[RPBE//r2SCAN+rVV10] biaxially strained (−3.0%) clean Si(001)-(2×1), reaction AsH3(g) → AsH2* + H* (dissociative adsorption) at the two atoms of one dimer (bare Si and bare Si), in-plane supercell area 2.22 nm² (remark: not checked against measurements): adsorption energy prior to reaction, negative for binding = -0.40 eV, reaction energy ΔE, separated reactants → product = -1.77 eV
[ωB97M-V//r2SCAN+rVV10] amorphous SiO2 slab with an areal density of 4.1 OH per nm², etch step (*O)2Si(OH)2 + H2O(g) → (*O)Si(OH)3 + *OH (H2O breaking the Si-O back bond), initial d(Si–O) = 1.60, 1.63, 1.64, 1.64 Å at one Si site, 1.45 nm² supercell (remark: not checked against measurements; one patch of a glass that a learned potential made; one site of one small amorphous model; the surface is metastable, as it has a lower form): pre-reaction adsorption energy, negative for a bound state = -0.58 eV